DFT results

compound & symmetry & system & expt. & functional & remark & result \\
\hline
rhombohedral Be$_{3}$ZnS$_{2}$Se$_{2}$ & R3m & - & - & DFT (PBE) & - & hole effective mass (harmonic mean over directions) 0.440 m_0 \\
orthorhombic ordered Sc$_{0.75}$In$_{0.25}$N & Cmmm & [001] axis strained uniaxially by +2% & - & GLLB-SC & - & hole effective mass (harmonic mean over directions) 0.568 m_0 \\
La3GeI5 & P-1 & - & - & DFT (PBEsol) & doubtful & hole effective mass (harmonic mean over directions) 0.859 m_0 \\
orthorhombic Ge$_{2}$Si & Imma & sheared by +0.75% between the [001] and [100] axes & - & DFT (PBEsol) & - & hole effective mass (harmonic mean over directions) 0.112 m_0; strain energy 0.253 meV/atom; stress in shear 0.496 GPa \\
TiO2 & P3221 & - & TiO2 (anatase, I41/amd): hole mass 0.8 m_e & DFT (r2SCAN) & doubtful & hole effective mass (harmonic mean over directions) 1.735 m_0 \\
monoclinic Sc$_{5}$AlN$_{6}$ & C2/m & [100] axis strained uniaxially by -0.5% & - & DFT (PBE) & doubtful: the gap is so narrow that the bands may be inverted & hole effective mass (harmonic mean over directions) 0.403 m_0 \\
monoclinic ordered Ge$_{0.4}$Si$_{0.6}$ & C2/m & (001)-plane biaxial strain: +1.2% & - & DFT (PBEsol) & doubtful: the gap is so narrow that the bands may be inverted & hole effective mass (harmonic mean over directions) 0.160 m_0 \\
cubic ordered Ba$_{0.5}$Sr$_{0.5}$TiO$_{3}$ & Fm$\bar{3}$m & under uniaxial strain of -4.5% in the [111] direction, other dimensions fixed & - & DFT (PBE) & - & hole effective mass (harmonic mean over directions) 1.107 m_0 \\
Ge2ZrHfO6 & P4/mmm & - & - & DFT (PBEsol) & doubtful & hole effective mass (harmonic mean over directions) 1.605 m_0 \\
tetragonal BaY$_{2}$Ta$_{2}$O$_{9}$ & I4/mmm & under an applied pressure of 4 GPa & - & DFT (r2SCAN) & - & hole effective mass (harmonic mean over directions) 1.431 m_0 \\
monoclinic TaNbO$_{5}$ & P2$_{1}$/m & under an applied pressure of 4 GPa & - & DFT (PBEsol) & - & hole effective mass (harmonic mean over directions) 2.065 m_0 \\
monoclinic ordered Cs$_{0.8}$K$_{0.2}$F & C2/m & - & - & DFT (PBE) & doubtful & hole effective mass (harmonic mean over directions) 4.293 m_0 \\
tetragonal Li$_{4}$BaN$_{2}$ & I4$_{1}$/amd & - & - & DFT (PBEsol) & - & hole effective mass (harmonic mean over directions) 2.015 m_0 \\
rhombohedral Sc$_{2}$PbSnO$_{6}$ & R3 & - & - & DFT (r2SCAN) & - & hole effective mass (harmonic mean over directions) 2.888 m_0 \\
SnSi2O6 & C2 & on the lattice of GeSi2O6 & - & DFT (PBEsol) & - & hole effective mass (harmonic mean over directions) 2.634 m_0 \\
Al4SbAs3 & P-43m & +3% uniaxial strain along [001] & - & SCAN & - & hole effective mass (harmonic mean over directions) 0.209 m_0 \\
AlSc4N5 & R-3m & -1% biaxial strain in the (0001) plane & - & DFT (PBE) & doubtful: the gap is so narrow that the bands may be inverted & hole effective mass (harmonic mean over directions) 0.396 m_0 \\
rhombohedral ordered AgTa$_{0.5}$Nb$_{0.5}$O$_{3}$ & R$\bar{3}$ & [0001] axis strained uniaxially by -1% & - & DFT (PBEsol) & - & hole effective mass (harmonic mean over directions) 1.798 m_0; strain energy 0.617 meV/atom; uniaxial tensile stress (negative in compression) -1.499 GPa \\
rhombohedral ordered TiPtGe$_{0.6}$Si$_{0.4}$ & R3m & - & - & LAK & - & hole effective mass (harmonic mean over directions) 0.637 m_0 \\
tetragonal BaPbTi$_{2}$O$_{6}$ & I4mm & - & - & DFT (LDA) & - & hole effective mass (harmonic mean over directions) 0.864 m_0 \\
BaCaTi2O6 & P4/mmm & +1% uniaxial strain along [110], other dimensions held & - & DFT (r2SCAN) & doubtful & hole effective mass (harmonic mean over directions) 1.221 m_0 \\
trigonal AgAlS$_{2}$ & P3m1 & [1$\bar{1}$00] axis strained uniaxially by +2% & - & PBE+D3(BJ) & - & hole effective mass (harmonic mean over directions) 0.689 m_0; strain energy 2.306 meV/atom; uniaxial tensile stress (negative in compression) 2.002 GPa \\
orthorhombic ordered PbS$_{0.25}$Se$_{0.25}$Te$_{0.5}$ & Pmm2 & (010) plane strained biaxially by +1.6%, remaining dimensions unchanged & - & DFT (PBE) & - & hole effective mass (harmonic mean over directions) 0.137 m_0; strain energy 4.884 meV/atom; direction-averaged in-plane stress σ$_{ip}$ (positive for tension) 1.408 GPa \\
Pb6S5Se & C2/m & +3% biaxial strain in the (100) plane, other dimensions held & - & DFT (PBEsol) & doubtful: the gap is so narrow that the bands may be inverted & hole effective mass (harmonic mean over directions) 0.133 m_0 \\